Simulation summary

## MnAu2 in #139
r2SCAN results
density: 14.82 g/cm³
energy above competing phases: -13 meV/atom
cohesive energy: 3.64 eV/atom
states at Fermi level: 0.32 per eV per atom
measured: density 15.33 g/cm³ (body-centred tetragonal, powder, Debye-Scherrer X-ray diffraction)

## BiMoO4 in #52
r2SCAN results
density: 7.54 g/cm³
energy above competing phases: 54 meV/atom
cohesive energy: 4.99 eV/atom

## Bi8RuSb3S16Br4 in C2/m
r²SCAN+rVV10 results
density: 6.44 g/cm³
energy above competing phases: 61 meV/atom
cohesive energy: 3.29 eV/atom

## CaCu2Si in #62
r2SCAN results
density: 4.89 g/cm³
energy above competing phases: 41 meV/atom
cohesive energy: 3.94 eV/atom
states at Fermi level: 0.28 per eV per atom

## SmRhIn2 in Cmcm
r2SCAN results
density: 9.06 g/cm³
energy above competing phases: -16 meV/atom
states at Fermi level: 0.53 per eV per atom

## ScTi2Co3 in #123
r²SCAN+rVV10 results
density: 6.31 g/cm³
energy above competing phases: -5 meV/atom
cohesive energy: 5.23 eV/atom
states at Fermi level: 0.38 per eV per atom

## La2Pd5Ga3 in P-4m2
r2SCAN results
density: 8.70 g/cm³
energy above competing phases: 43 meV/atom
cohesive energy: 4.51 eV/atom
states at Fermi level: 0.45 per eV per atom

## YAuSn in #186
r²SCAN+rVV10 results
density: 9.66 g/cm³
energy above competing phases: 37 meV/atom
cohesive energy: 4.80 eV/atom
states at Fermi level: 0.12 per eV per atom

## ScCoC2 in P4/nmm
r²SCAN+rVV10 results
density: 5.35 g/cm³
energy above competing phases: 2 meV/atom
cohesive energy: 6.53 eV/atom
states at Fermi level: 0.11 per eV per atom

## LaPd2Ge2 in #139
r2SCAN results
density: 8.48 g/cm³
energy above competing phases: -26 meV/atom
cohesive energy: 4.86 eV/atom
states at Fermi level: 0.52 per eV per atom

## ScNiRu in #74
r2SCAN results
density: 7.66 g/cm³
energy above competing phases: 0 meV/atom
cohesive energy: 5.44 eV/atom
states at Fermi level: 0.81 per eV per atom

## Nb4Au in #166
r2SCAN results
density: 10.54 g/cm³
energy above competing phases: 165 meV/atom
cohesive energy: 5.78 eV/atom
states at Fermi level: 1.03 per eV per atom